At the MACE-MPA-0 (machine-learned potential) level, Lu4IrAuAg2 [R-3m] (uniaxially strained by -1.2% along [0001]) shows an E_strained − E_unstrained of 1.091 meV per atom and a uniaxial stress (tension positive) of -1.368 GPa. At the PBE+D3 level, InGaSSe [R3m] (-1.6% (0001) biaxial strain) shows an E_strained − E_unstrained of 4.271 meV per atom and a ⟨σ∥⟩ (tension positive) of -1.700 GPa. At the PET-OMat-S (machine-learned potential) level, BaAg2Pb [R-3m] (uniaxially strained by -1% along [0001]) shows an E_strained − E_unstrained of 0.299 meV per atom and a uniaxial stress (tension positive) of -0.176 GPa. At the PBE+D3(BJ) level, inverse perovskite Ba3PbO (-2.4% (001) biaxial strain, out-of-plane dimension fixed) shows an E_strained − E_unstrained of 12.34 meV per atom and a ⟨σ∥⟩ (tension positive) of -2.603 GPa. At the r²SCAN level, Mg4As2O9 [P-3c1] (-3.6% (0001) biaxial strain, out-of-plane dimension fixed) (remark: doubtful: it includes the strain energy of another functional's geometry) shows an E_strained − E_unstrained of 6.168 meV per atom. According to LDA, tetragonal PtS ([110]–[001] shear strain: +5.4%) has an E_strained − E_unstrained of 4.807 meV per atom and a shear stress of 1.607 GPa. At the GFN1-xTB (tight binding) level, zinc-blende GaAs [F-43m] (-2% uniaxial strain along [001]) shows an E_strained − E_unstrained of 1.594 meV per atom and a uniaxial stress (tension positive) of -1.046 GPa. At the non-SCC DFTB (tight binding) level, orthorhombic tridymite (SiO2) [C2221] (uniaxially strained by +1.5% along [010]) shows an E_strained − E_unstrained of 0.765 meV per atom and a uniaxial stress (tension positive) of 1.229 GPa. At the PET-MAD-S 1.6 (machine-learned potential) level, Y6ScAlN8 [P2/m] (uniaxially strained by +0.5% along [100]) shows an E_strained − E_unstrained of 0.235 meV per atom and a uniaxial stress (tension positive) of 1.109 GPa. At the rev-vdW-DF2 level, paraelectric LiNbO3 (+3% (0001) biaxial strain) shows an E_strained − E_unstrained of 16.16 meV per atom and a ⟨σ∥⟩ (tension positive) of 7.406 GPa. At the PET-OMat-S (machine-learned potential) level, Ni2GeSi [Pmm2] (+2% (001) biaxial strain, out-of-plane dimension fixed) shows an E_strained − E_unstrained of 9.115 meV per atom and a ⟨σ∥⟩ (tension positive) of 5.538 GPa. According to PET-MAD-S 1.6+D3(BJ) (machine-learned potential), SnCO4 [Cc] (+2% (001) biaxial strain, out-of-plane dimension fixed) has an E_strained − E_unstrained of 3.833 meV per atom and a ⟨σ∥⟩ (tension positive) of 2.474 GPa. According to GGA-PBE, Na7LiB4O10 [P1] (+2% biaxial strain in the (001) plane, other dimensions held) has an E_strained − E_unstrained of 2.022 meV per atom and a ⟨σ∥⟩ (tension positive) of 1.516 GPa. At the LDA level, rutile TiO2 (+1% (001) biaxial strain, out-of-plane dimension fixed) shows an E_strained − E_unstrained of 3.186 meV per atom and a ⟨σ∥⟩ (tension positive) of 4.934 GPa. At the MACE-MPA-0 (machine-learned potential) level, TiNbSi4 [F222] (+0.5% (100) biaxial strain) shows an E_strained − E_unstrained of 0.922 meV per atom and a ⟨σ∥⟩ (tension positive) of 2.016 GPa. According to r²SCAN+D4, LaAlO3 [Imma] (+2.4% biaxial strain in the (001) plane) has an E_strained − E_unstrained of 15.93 meV per atom and a ⟨σ∥⟩ (tension positive) of 10.02 GPa. At the PET-OMAD-S (machine-learned potential) level, ZrNb2MoN4 [P-3m1] (+2% (11-20) biaxial strain, out-of-plane dimension fixed) shows an E_strained − E_unstrained of 19.08 meV per atom and a ⟨σ∥⟩ (tension positive) of 13.51 GPa. At the PET-OMat-S (machine-learned potential) level, NbSi2C3 [P3m1] (-1.2% (11-20) biaxial strain) shows an E_strained − E_unstrained of 4.608 meV per atom and a ⟨σ∥⟩ (tension positive) of -5.220 GPa. According to PET-MAD-S 1.6 (machine-learned potential), NaAu2 [Fd-3m] (-1% biaxial strain in the (001) plane) has an E_strained − E_unstrained of 1.149 meV per atom and a ⟨σ∥⟩ (tension positive) of -0.922 GPa. According to r²SCAN, WMo [Cmme] (+3% (100) biaxial strain, out-of-plane dimension fixed) (remark: doubtful) has an E_strained − E_unstrained of 56.34 meV per atom. At the PET-OMat-S (machine-learned potential) level, 15R-SiC [R3m] (+1% (0001) biaxial strain, out-of-plane dimension fixed) shows an E_strained − E_unstrained of 3.732 meV per atom and a ⟨σ∥⟩ (tension positive) of 5.562 GPa. According to SevenNet-l3i5 (machine-learned potential), In4SbAs3 [P3m1] (+1.6% (0001) biaxial strain) has an E_strained − E_unstrained of 3.863 meV per atom and a ⟨σ∥⟩ (tension positive) of 1.218 GPa. At the PET-MAD-S 1.6 (machine-learned potential) level, NaNbN2 [R-3m] (+2% (0001) biaxial strain) shows an E_strained − E_unstrained of 13.12 meV per atom and a ⟨σ∥⟩ (tension positive) of 8.681 GPa. At the GGA-PBEsol level, Ga2AlAs3 [Imm2] (+1.6% biaxial strain in the (001) plane) shows an E_strained − E_unstrained of 3.916 meV per atom and a ⟨σ∥⟩ (tension positive) of 1.695 GPa. At the MACE-MPA-0 (machine-learned potential) level, rocksalt InN (+0.8% (001) biaxial strain) shows an E_strained − E_unstrained of 1.436 meV per atom and a ⟨σ∥⟩ (tension positive) of 2.178 GPa. At the SevenNet-0 (machine-learned potential) level, La2NiZnSb4 [P-4m2] (-1.6% (110) biaxial strain) shows an E_strained − E_unstrained of 3.858 meV per atom and a ⟨σ∥⟩ (tension positive) of -1.569 GPa. According to PET-OMat-S+D3(BJ) (machine-learned potential), GeSi4C5 [I-4m2] (+2.4% uniaxial strain along [110], other dimensions held) has an E_strained − E_unstrained of 7.195 meV per atom and a uniaxial stress (tension positive) of 8.940 GPa. At the r²SCAN level, a free-standing 2D crystal of Pd5AlI2 (uniaxial strain of +1.5% in the sheet plane, transverse to the shortest primitive vector) shows an E_strained − E_unstrained of 0.919 meV per atom and a σ2D (uniaxial, tensile positive) of 0.988 N/m. According to PBEsol+D3, Si5C3 [P-43m] (+3% (001) biaxial strain) has an E_strained − E_unstrained of 20.72 meV per atom and a ⟨σ∥⟩ (tension positive) of 8.516 GPa. At the MACE-MPA-0 (machine-learned potential) level, olivine-type Mg2SnS4 (+2.4% [010] uniaxial strain, lateral dimensions fixed) shows an E_strained − E_unstrained of 3.113 meV per atom and a uniaxial stress (tension positive) of 1.818 GPa. At the r²SCAN level, MgCdSe2 [R3m] (-0.5% (10-10) biaxial strain) shows an E_strained − E_unstrained of 0.307 meV per atom and a ⟨σ∥⟩ (tension positive) of -0.358 GPa. According to GGA-PBEsol, zinc-blende AlAs [F-43m] (-1.5% biaxial strain in the (001) plane) has an E_strained − E_unstrained of 3.572 meV per atom and a ⟨σ∥⟩ (tension positive) of -1.687 GPa.